1L-PtTeSe/1L-W$_{0.75}$Mo$_{0.25}$Se$_{2}$ was studied in r²SCAN+rVV10 with HSE06 band edges, where its band offset CBM(top layer) − CBM(bottom layer) equals -0.868 eV.
a Sc$_{2}$O$_{3}$(100)/SnO$_{2}$(100) junction was studied in r²SCAN+rVV10 with HSE06 band edges, where its band offset VBM(film) − VBM(substrate) equals 0.924 eV and its band offset CBM(film) − CBM(substrate) equals 3.76 eV.
GaAs/Zn0.6875Cd0.3125S on GaAs(110) was studied in HSE06 + SOC, where its band offset VBM(first layer) − VBM(second layer) equals 1.45 eV, its calculated band gap of the first layer equals 1.30 eV and its calculated band gap of the second layer equals 2.57 eV.
R-3m GaGeTe(0001) on P-421m BaSe3(101), fit 2 was studied in r²SCAN+rVV10, where its separation work equals 0.291 J/m², its minimum distance across the interface d$_{min}$ equals 3.31 Å and its interface dipole barrier equals 0.132 eV.
Pt(110)/cubic PbTiO$_{3}$(110), lattice match 4 was studied in r²SCAN+rVV10 with HSE06 band edges (remark: this method failed a lab check: a barrier's change between two metals on one substrate), where its n-type Schottky barrier equals 0.767 eV and its p-type Schottky barrier equals 1.94 eV.
P6/mmm YB2(11-20) on P63/mmc Mg(0001), fit 2 was studied in r²SCAN+rVV10, where its separation work equals 1.68 J/m², its minimum distance across the interface d$_{min}$ equals 2.37 Å and its work function difference (film minus the substrate) equals -0.800 eV.
a Te(10-10)/hexagonal MoTe$_{2}$(0001) junction, lattice match 2 was studied in r²SCAN+rVV10 with HSE06 band edges, where its band offset VBM(film) − VBM(substrate) equals 0.534 eV and its band offset CBM(film) − CBM(substrate) equals -0.263 eV.
YPO$_{4}$(100) covered by MoSi$_{2}$(101) was studied in r²SCAN+rVV10 (remark: this method failed a lab check: work of separation), where its separation work equals 0.804 J/m².
Within r²SCAN+rVV10, MgI2 on MoSeS is found to have an interfacial binding energy (E$_{b}$) of 12.3 meV/Å^2, an interlayer separation of 3.56 Å and an interfacial dipole step ΔV of -0.131 eV.
trigonal SiO$_{2}$(10-10) covered by NaMgF$_{3}$(001) was studied in r²SCAN+rVV10, where its minimum distance across the interface d$_{min}$ equals 1.63 Å.
a ZrOS(110)/ScAuSn(110) junction was studied in r²SCAN+rVV10 with HSE06 band edges, where its band offset VBM(film) − VBM(substrate) equals -2.89 eV and its band offset CBM(film) − CBM(substrate) equals 0.434 eV.
a tetragonal GeO$_{2}$(110)/TiO$_{2}$(100) (P4$_{2}$/mnm) junction, lattice match 4 was studied in r²SCAN+rVV10 with HSE06 band edges, where its band offset VBM(film) − VBM(substrate) equals -1.72 eV and its band offset CBM(film) − CBM(substrate) equals -1.34 eV.